* Mg3Hg2Se5 in I-4m2, (100) surface, 6.4 Å film: r2SCAN+rVV10 E$_{surf}$ 0.51 J m-2
* RuPt$_2$(001) slab in I4/mmm, tetragonal, t$_{film}$ = 17.5 Å: r²SCAN E$_{surf}$ 1.77 J m-2
* PdTeSe(010) slab in P2$_1$/m, monoclinic, t$_{film}$ = 5.9 Å: HSE06 (remark: doubtful: it includes the strain energy of another functional's geometry) E$_{surf}$ 0.63 J m-2
* Nb$_2$CuC MAX phase(11$\bar{2}$0) slab, t$_{film}$ = 4.7 Å: PBEsol E$_{surf}$ 2.60 J m-2
* Ti$_5$Co$_4$Cu(110) slab in P4/mmm, tetragonal, t$_{film}$ = 8.3 Å: r²SCAN (remark: doubtful) E$_{surf}$ 2.15 J m-2
* RbGdTe4 in P4/nbm, (100) surface, 13.5 Å film: HSEsol (remark: doubtful: it includes the strain energy of another functional's geometry) E$_{surf}$ 0.41 J m-2
* Cs2AuMnBr6 in I4/mmm, (100) surface, 3.9 Å film: PET-OMat-S (machine-learned potential) E$_{surf}$ 0.06 J m-2
* ZrIrAs in Imm2, (100) surface, 4.1 Å film: SevenNet-l3i5 (machine-learned potential) E$_{surf}$ 1.35 J m-2
* RbAg$_2$Cl$_3$(010) slab in Immm, orthorhombic, t$_{film}$ = 8.2 Å: r2SCAN+D3(BJ) E$_{surf}$ 0.31 J m-2
* Ti$_2$W(010) slab in P2$_1$/m, monoclinic, t$_{film}$ = 4.5 Å: r2SCAN+SOC (remark: doubtful: it includes the strain energy of another functional's geometry) E$_{surf}$ 2.27 J m-2
* Mg$_2$Au$_2$Ag$_3$(100) slab in C2/m, monoclinic, t$_{film}$ = 4.4 Å: EAM (force field) E$_{surf}$ 0.72 J m-2
* Co2NiB in I-4, (100) surface, 8.4 Å film: HISS (remark: doubtful: it includes the strain energy of another functional's geometry) E$_{surf}$ 1.91 J m-2
* TaCo$_4$Al$_3$(100) slab in I4/mmm, tetragonal, t$_{film}$ = 4.1 Å: PBEsol E$_{surf}$ 2.34 J m-2
* MnP-type PtGe(110) slab, t$_{film}$ = 9.4 Å: HSE03 (remark: doubtful: it includes the strain energy of another functional's geometry) E$_{surf}$ 1.34 J m-2
* SrZn(001) slab in Pnma, orthorhombic, t$_{film}$ = 12.4 Å: r2SCAN+D3(BJ)-ATM E$_{surf}$ 0.64 J m-2
* MgScS$_2$(11$\bar{2}$0) slab in R$\bar{3}$m, rhombohedral, t$_{film}$ = 9.0 Å: PBEsol E$_{surf}$ 1.07 J m-2
* Ni5Al3 in Pbam, (100) surface, 7.4 Å film: PBEsol E$_{surf}$ 2.44 J m-2
* Ga$_3$AlBAs$_5$(010) slab in Cm, monoclinic, t$_{film}$ = 5.8 Å: PBEsol E$_{surf}$ 0.76 J m-2
* cubic ZnTe(110) slab, t$_{film}$ = 8.6 Å: LAK (remark: doubtful: it includes the strain energy of another functional's geometry) E$_{surf}$ 0.31 J m-2; vs lab value: surface energy = 0.56 J/m² ((110) face, fracture energy, fracture experiments)
* SrZnBiSb(100) slab in I4/mmm, tetragonal, t$_{film}$ = 4.5 Å: HISS+SOC (remark: doubtful: it includes the strain energy of another functional's geometry) E$_{surf}$ 0.43 J m-2
* Na$_4$CdAs$_2$(11$\bar{2}$0) slab in R$\bar{3}$m, rhombohedral, t$_{film}$ = 12.8 Å: r²SCAN E$_{surf}$ 0.40 J m-2
* HgPb$_2$Br$_4$(001) slab in C2/m, monoclinic, t$_{film}$ = 7.2 Å: PET-MAD-S 1.6 (machine-learned potential) E$_{surf}$ 0.15 J m-2
* VW$_3$Cr$_4$(110) slab in P4/mmm, tetragonal, t$_{film}$ = 6.3 Å: HSEsol (remark: doubtful: it includes the strain energy of another functional's geometry) E$_{surf}$ 4.08 J m-2
* Ge$_4$S$_2$SeTe(11$\bar{2}$0) slab in R3m, rhombohedral, t$_{film}$ = 7.8 Å: r²SCAN E$_{surf}$ 0.18 J m-2